Calculated properties

crystal; symmetry; method; minimum first-shell distance around Sn [Å]; first-shell Sn bond distance (max.) [Å]
Si₄Ge₃Sn; Pm; DFT (PBEsol); 2.527; 2.618